Computed values

r2SCAN+rVV10 predicts that Cs<sub>2</sub>FeAuCl<sub>6</sub> (cesium iron gold chloride) (I4/mmm, No. 139) has a calculated least direct gap of 0.52 eV.

HSE gives Cs2KScF6 (Fm-3m) a calculated least direct gap of 9.17 eV.

HSE predicts that BaB<sub>4</sub>O<sub>7</sub> (barium tetraborate) (C2, No. 5) has a calculated least direct gap of 8.70 eV.

r2SCAN+U gives ScVF<sub>6</sub> (scandium vanadium fluoride) (Imma, No. 74) a calculated least direct gap of 1.60 eV.